{"formula": "NH3* on NH-precovered Mo(321), 14.4 NH nm⁻²", "case": "1.11 nm² cell", "xc": "RPBE//rev-vdW-DF2", "remark": "the same calculation in rev-vdW-DF2 missed its lab check on clean surfaces; the search may have missed a lower arrangement of the layer", "adsorption energy, with more negative values meaning stronger binding [eV]": -0.15, "ΔE_ads relative to the clean surface (positive = weaker adsorption) [eV]": 0.61}
{"formula": "CH3CH2OH adsorbed on Rh(111) precovered with 3.0 CH2CHCH2 per nm²", "case": "1.01 nm² cell", "xc": "optB88-vdW//rev-vdW-DF2", "remark": "the same calculation in rev-vdW-DF2 missed its lab check on clean surfaces", "adsorption energy, with more negative values meaning stronger binding [eV]": -0.70}
{"formula": "Ru(EtCp)2 adsorbed on Ru(10-15) precovered with 5.9 NH per nm²", "case": "1.69 nm² cell", "xc": "RPBE//rev-vdW-DF2", "remark": "the same calculation in rev-vdW-DF2 missed its lab check on clean surfaces; the layer rearranges into a higher form than its reference, and a lower one may exist; an adsorbate's ring lies on the surface, and has nearly left its metal; an adsorbed state may be short-lived; the search may have missed a lower arrangement of the layer", "adsorption energy, with more negative values meaning stronger binding [eV]": 1.45, "ΔE_ads relative to the clean surface (positive = weaker adsorption) [eV]": 1.16}